Simulation summary

Calculations on HfTa3Se8 (I-42m) with DFT (PBEsol) yield a mean atomic volume of 21.4 Å³/atom.
Calculations on Cd3SeTe2 (Imm2, #44) (+1.5% biaxial strain in the (010) plane) with WC yield a mean atomic volume of 32.7 Å³/atom.
Calculations on WMo7N8 (P3m1) (-1.5% biaxial strain in the (0001) plane) with DFT (PBE) yield a strain perpendicular to the (0001) plane of 0.922 %.
With PET-OMat-S (machine-learned potential), we obtain for Cd3Hg3SeTe5 (P3m1, #156) an elastic stiffness c44 of 11.27 GPa, a Poisson's ratio (Hill) of 0.330, a longitudinal wave speed c_L in a polycrystal of 2.826 km s⁻¹, a transverse elastic wave velocity in the polycrystal of 1.423 km s⁻¹ and a Θ_D (elastic) of 144.5 K.
With DFT (PBE), we obtain for VTiBa2S6 (P-3m1, #164) (+0.75% biaxial strain in the (0001) plane) (remark: doubtful) a N(E) within ~0.2 eV of E_F of 0.328 states/eV per atom.
With DFT (PBEsol), we obtain for PtRbCsCl6 (F-43m, #216) (at 2 GPa) (remark: without LO-TO splitting) a highest optical phonon frequency at Γ of 344 1/cm.
With WC+U, we obtain for GdKO2 (R-3m, #166) a maximum site-projected spin moment of 6.901 Bohr magnetons.
Calculations on Zn4S2SeTe (Pmm2, #25) (-3% biaxial strain in the (010) plane) with TPSS yield a ΔE vs. the undeformed cell of 20.66 meV atom⁻¹ and a mean biaxial stress (tension positive) of -3.506 GPa.